r2SCAN gives Ir4Ni2Pd3 (Immm) a DOS within ~0.2 eV of EF of 1.519 states/eV per atom.
HSE06 predicts that Mn4PAs3 (Pm) has a DOS within ~0.2 eV of EF of 0.409 states/eV per atom, a spin polarization near EF of -23.21 % and a maximum site-projected spin moment of 3.196 μ_B.
r2SCAN gives Al5RuU (P4/mmm) (remark: not the ground state) a DOS within ~0.2 eV of EF of 0.775 states/eV per atom, a spin polarization near EF of 48.33 % and a maximum site-projected spin moment of 2.164 μ_B.
rMS-RPBEl predicts that Au8Mo (I4/mmm) has a DOS within ~0.2 eV of EF of 0.661 states/eV per atom.
r²SCAN+rVV10 predicts that NiV (R-3m) has a DOS within ~0.2 eV of EF of 0.988 states/eV per atom, an avg. Fermi velocity vF of 3.763 10⁵ m/s and an E − E(CsCl-type) of 68.07 meV atom⁻¹.
WC gives Pb6AgBa (P4/mmm) a DOS within ~0.2 eV of EF of 0.400 states/eV per atom.
TM predicts that PtSr2Ge (R3m) (remark: doubtful: the cell isn't fully relaxed) has a DOS within ~0.2 eV of EF of 0.737 states/eV per atom and an avg. Fermi velocity vF of 3.163 10⁵ m/s.
r²SCAN+rVV10 gives V2GaB (P63/mmc) (on the lattice of V2GaC) a DOS within ~0.2 eV of EF of 0.306 states/eV per atom.
GAM gives CoMgK2H6 (P-3m1) (external pressure of 5 GPa) a DOS within ~0.2 eV of EF of 0.312 states/eV per atom.
PBEsol predicts that Hf5TaNbC3 (P3m1) has a DOS within ~0.2 eV of EF of 0.578 states/eV per atom.
HSE06 gives In7Mg (Fm-3m) (remark: doubtful) a DOS within ~0.2 eV of EF of 0.460 states/eV per atom.
PBEsol gives AgPd5 (C2/m) a DOS within ~0.2 eV of EF of 1.693 states/eV per atom.